Calculated properties

Calculations on a 3-layer stack of BN in Ab Bc Ca stacking (site order bottom to top, uppercase = anion, symmetric double-gate doping, T_el = 300 K, fixed ions) with rev-vdW-DF2 with spin-orbit coupling (remark: not checked against measurements) yield a fraction of carriers in layer 1 from the bottom at a hole density of 3×10¹³ cm⁻² of 0.60, a fraction of carriers in layer 2 from the bottom at a hole density of 3×10¹³ cm⁻² of 0.18, a fraction of carriers in layer 3 from the bottom at a hole density of 3×10¹³ cm⁻² of 0.22, a fraction of carriers in layer 1 from the bottom at a hole density of 1×10¹³ cm⁻² of 0.80, a fraction of carriers in layer 2 from the bottom at a hole density of 1×10¹³ cm⁻² of 0.16 and a fraction of carriers in layer 3 from the bottom at a hole density of 1×10¹³ cm⁻² of 0.04.
With LDA, we obtain for 2L In₂S₃ (α-In₂Se₃ type, fourfold sides outward, AbBcA BaCcB) (site order bottom to top, uppercase = anion, symmetric double-gate doping, T_el = 300 K, fixed ions) (remark: not checked against measurements) a fraction of carriers in layer 1 from the bottom at a hole density of 3×10¹³ cm⁻² of 0.51, a fraction of carriers in layer 2 from the bottom at a hole density of 3×10¹³ cm⁻² of 0.49, a fraction of carriers in layer 1 from the bottom at a hole density of 1×10¹³ cm⁻² of 0.51, a fraction of carriers in layer 2 from the bottom at a hole density of 1×10¹³ cm⁻² of 0.49, a fraction of carriers in layer 1 from the bottom at a hole density of 0.3×10¹³ cm⁻² of 0.51 and a fraction of carriers in layer 2 from the bottom at a hole density of 0.3×10¹³ cm⁻² of 0.49.
With LDA, we obtain for bilayer 3R-WSe₂ with stacking sequence AbA-BcB from bottom to top (site order bottom to top, uppercase = anion, symmetric double-gate doping, T_el = 300 K, fixed ions) (remark: not checked against measurements) a fraction of carriers in layer 1 from the bottom at a hole density of 3×10¹³ cm⁻² of 0.46, a fraction of carriers in layer 2 from the bottom at a hole density of 3×10¹³ cm⁻² of 0.54, a fraction of carriers in layer 1 from the bottom at a hole density of 1×10¹³ cm⁻² of 0.46, a fraction of carriers in layer 2 from the bottom at a hole density of 1×10¹³ cm⁻² of 0.54, a fraction of carriers in layer 1 from the bottom at a hole density of 0.3×10¹³ cm⁻² of 0.46 and a fraction of carriers in layer 2 from the bottom at a hole density of 0.3×10¹³ cm⁻² of 0.54.
Calculations on an antiparallel bilayer of PtS2 in AbC AcB stacking (sites lettered from the bottom, anions in capitals, doped by two symmetric gates, carriers at 300 K, atoms held fixed) with r2SCAN+rVV10 (remark: not checked against measurements) yield a fraction of carriers in layer 1 from the bottom at a hole density of 3×10¹³ cm⁻² of 0.54, a fraction of carriers in layer 2 from the bottom at a hole density of 3×10¹³ cm⁻² of 0.46, a fraction of carriers in layer 1 from the bottom at a hole density of 1×10¹³ cm⁻² of 0.54, a fraction of carriers in layer 2 from the bottom at a hole density of 1×10¹³ cm⁻² of 0.46, a fraction of carriers in layer 1 from the bottom at a hole density of 0.3×10¹³ cm⁻² of 0.54 and a fraction of carriers in layer 2 from the bottom at a hole density of 0.3×10¹³ cm⁻² of 0.46.
Calculations on a 3-layer stack of H-MoTe2 in AbA BcB CaC stacking (site order bottom to top, uppercase = anion, symmetric double-gate doping, T_el = 300 K, fixed ions) with LDA (remark: not checked against measurements) yield a fraction of carriers in layer 1 from the bottom at a hole density of 3×10¹³ cm⁻² of 0.17, a fraction of carriers in layer 2 from the bottom at a hole density of 3×10¹³ cm⁻² of 0.43, a fraction of carriers in layer 3 from the bottom at a hole density of 3×10¹³ cm⁻² of 0.40, a fraction of carriers in layer 1 from the bottom at a hole density of 1×10¹³ cm⁻² of 0.11, a fraction of carriers in layer 2 from the bottom at a hole density of 1×10¹³ cm⁻² of 0.46 and a fraction of carriers in layer 3 from the bottom at a hole density of 1×10¹³ cm⁻² of 0.43.
Calculations on bilayer HfS₂ (antiparallel, AbC AcB stacking) (site order bottom to top, uppercase = anion, symmetric double-gate doping, T_el = 300 K, fixed ions) with LDA (remark: not checked against measurements) yield a fraction of carriers in layer 1 from the bottom at a hole density of 3×10¹³ cm⁻² of 0.56, a fraction of carriers in layer 2 from the bottom at a hole density of 3×10¹³ cm⁻² of 0.44, a fraction of carriers in layer 1 from the bottom at a hole density of 1×10¹³ cm⁻² of 0.63, a fraction of carriers in layer 2 from the bottom at a hole density of 1×10¹³ cm⁻² of 0.37, a fraction of carriers in layer 1 from the bottom at a hole density of 0.3×10¹³ cm⁻² of 0.70 and a fraction of carriers in layer 2 from the bottom at a hole density of 0.3×10¹³ cm⁻² of 0.30.
With LDA, we obtain for a 60°-aligned MoS₂ (bottom)/WS₂ (top) heterobilayer with stacking order AbA-CbC (stacking written from the bottom layer up, anion sites capitalized, lattice mismatch fully accommodated by strain, field-effect doping with two symmetric gates, 300 K electronic temperature, no relaxation upon doping) (remark: not checked against measurements) a fraction of carriers in layer 1 from the bottom at a hole density of 3×10¹³ cm⁻² of 0.46, a fraction of carriers in layer 2 from the bottom at a hole density of 3×10¹³ cm⁻² of 0.54, a fraction of carriers in layer 1 from the bottom at a hole density of 1×10¹³ cm⁻² of 0.45, a fraction of carriers in layer 2 from the bottom at a hole density of 1×10¹³ cm⁻² of 0.55, a fraction of carriers in layer 1 from the bottom at a hole density of 0.3×10¹³ cm⁻² of 0.45 and a fraction of carriers in layer 2 from the bottom at a hole density of 0.3×10¹³ cm⁻² of 0.55.
Calculations on bilayer 3R-WS₂ with stacking sequence AbA-BcB from bottom to top (site order bottom to top, uppercase = anion, symmetric double-gate doping, T_el = 300 K, fixed ions) with rev-vdW-DF2 with spin-orbit coupling (remark: not checked against measurements) yield a fraction of carriers in layer 1 from the bottom at a hole density of 3×10¹³ cm⁻² of 0.47, a fraction of carriers in layer 2 from the bottom at a hole density of 3×10¹³ cm⁻² of 0.53, a fraction of carriers in layer 1 from the bottom at a hole density of 1×10¹³ cm⁻² of 0.46, a fraction of carriers in layer 2 from the bottom at a hole density of 1×10¹³ cm⁻² of 0.54, a fraction of carriers in layer 1 from the bottom at a hole density of 0.3×10¹³ cm⁻² of 0.46 and a fraction of carriers in layer 2 from the bottom at a hole density of 0.3×10¹³ cm⁻² of 0.54.
With rev-vdW-DF2, we obtain for a pair of parallel-oriented MoSi₂N₄ septuple layers stacked AbBcBbA BcCaCcB from bottom to top (site order bottom to top, uppercase = anion, symmetric double-gate doping, T_el = 300 K, fixed ions) (remark: not checked against measurements) a fraction of carriers in layer 1 from the bottom at a hole density of 3×10¹³ cm⁻² of 0.60, a fraction of carriers in layer 2 from the bottom at a hole density of 3×10¹³ cm⁻² of 0.40, a fraction of carriers in layer 1 from the bottom at a hole density of 1×10¹³ cm⁻² of 0.73, a fraction of carriers in layer 2 from the bottom at a hole density of 1×10¹³ cm⁻² of 0.27, a fraction of carriers in layer 1 from the bottom at a hole density of 0.3×10¹³ cm⁻² of 0.87 and a fraction of carriers in layer 2 from the bottom at a hole density of 0.3×10¹³ cm⁻² of 0.13.
Calculations on 3-layer MoS₂ with AbA BcB CaC stacking (site order bottom to top, uppercase = anion, symmetric double-gate doping, T_el = 300 K, fixed ions) with rev-vdW-DF2 (remark: not checked against measurements) yield a fraction of carriers in layer 1 from the bottom at a hole density of 3×10¹³ cm⁻² of 0.18, a fraction of carriers in layer 2 from the bottom at a hole density of 3×10¹³ cm⁻² of 0.52, a fraction of carriers in layer 3 from the bottom at a hole density of 3×10¹³ cm⁻² of 0.29, a fraction of carriers in layer 1 from the bottom at a hole density of 1×10¹³ cm⁻² of 0.16, a fraction of carriers in layer 2 from the bottom at a hole density of 1×10¹³ cm⁻² of 0.56 and a fraction of carriers in layer 3 from the bottom at a hole density of 1×10¹³ cm⁻² of 0.28.
Calculations on bilayer PtSe₂ (antiparallel, AbC AcB stacking) (site order bottom to top, uppercase = anion, symmetric double-gate doping, T_el = 300 K, fixed ions) with rev-vdW-DF2 (remark: not checked against measurements) yield a fraction of carriers in layer 1 from the bottom at a hole density of 3×10¹³ cm⁻² of 0.52, a fraction of carriers in layer 2 from the bottom at a hole density of 3×10¹³ cm⁻² of 0.48, a fraction of carriers in layer 1 from the bottom at a hole density of 1×10¹³ cm⁻² of 0.52, a fraction of carriers in layer 2 from the bottom at a hole density of 1×10¹³ cm⁻² of 0.48, a fraction of carriers in layer 1 from the bottom at a hole density of 0.3×10¹³ cm⁻² of 0.52 and a fraction of carriers in layer 2 from the bottom at a hole density of 0.3×10¹³ cm⁻² of 0.48.
With LDA, we obtain for bilayer SnS₂ (antiparallel, AbC AcB stacking) (site order bottom to top, uppercase = anion, symmetric double-gate doping, T_el = 300 K, fixed ions) (remark: not checked against measurements) a fraction of carriers in layer 1 from the bottom at a hole density of 3×10¹³ cm⁻² of 0.53, a fraction of carriers in layer 2 from the bottom at a hole density of 3×10¹³ cm⁻² of 0.47, a fraction of carriers in layer 1 from the bottom at a hole density of 1×10¹³ cm⁻² of 0.55, a fraction of carriers in layer 2 from the bottom at a hole density of 1×10¹³ cm⁻² of 0.45, a fraction of carriers in layer 1 from the bottom at a hole density of 0.3×10¹³ cm⁻² of 0.57 and a fraction of carriers in layer 2 from the bottom at a hole density of 0.3×10¹³ cm⁻² of 0.43.
With rev-vdW-DF2 with spin-orbit coupling, we obtain for bilayer HfSe₂ (antiparallel, AbC AcB stacking) (site order bottom to top, uppercase = anion, symmetric double-gate doping, T_el = 300 K, fixed ions) (remark: not checked against measurements) a fraction of carriers in layer 1 from the bottom at a hole density of 3×10¹³ cm⁻² of 0.56, a fraction of carriers in layer 2 from the bottom at a hole density of 3×10¹³ cm⁻² of 0.44, a fraction of carriers in layer 1 from the bottom at a hole density of 1×10¹³ cm⁻² of 0.63, a fraction of carriers in layer 2 from the bottom at a hole density of 1×10¹³ cm⁻² of 0.37, a fraction of carriers in layer 1 from the bottom at a hole density of 0.3×10¹³ cm⁻² of 0.72 and a fraction of carriers in layer 2 from the bottom at a hole density of 0.3×10¹³ cm⁻² of 0.28.
Calculations on parallel bilayer GaS with AbbA BccB stacking (site order bottom to top, uppercase = anion, symmetric double-gate doping, T_el = 300 K, fixed ions) with rev-vdW-DF2 with spin-orbit coupling (remark: not checked against measurements) yield a fraction of carriers in layer 1 from the bottom at a hole density of 3×10¹³ cm⁻² of 0.49, a fraction of carriers in layer 2 from the bottom at a hole density of 3×10¹³ cm⁻² of 0.51, a fraction of carriers in layer 1 from the bottom at a hole density of 1×10¹³ cm⁻² of 0.49, a fraction of carriers in layer 2 from the bottom at a hole density of 1×10¹³ cm⁻² of 0.51, a fraction of carriers in layer 1 from the bottom at a hole density of 0.3×10¹³ cm⁻² of 0.49 and a fraction of carriers in layer 2 from the bottom at a hole density of 0.3×10¹³ cm⁻² of 0.51.
Calculations on 4L-MoSe₂ with an AbA–BcB–CaC–AbA stacking sequence (site order bottom to top, uppercase = anion, symmetric double-gate doping, T_el = 300 K, fixed ions) with r2SCAN+rVV10 (remark: not checked against measurements) yield a fraction of carriers in layer 1 from the bottom at a hole density of 3×10¹³ cm⁻² of 0.14, a fraction of carriers in layer 2 from the bottom at a hole density of 3×10¹³ cm⁻² of 0.27, a fraction of carriers in layer 3 from the bottom at a hole density of 3×10¹³ cm⁻² of 0.35, a fraction of carriers in layer 4 from the bottom at a hole density of 3×10¹³ cm⁻² of 0.24, a fraction of carriers in layer 1 from the bottom at a hole density of 1×10¹³ cm⁻² of 0.06 and a fraction of carriers in layer 2 from the bottom at a hole density of 1×10¹³ cm⁻² of 0.28.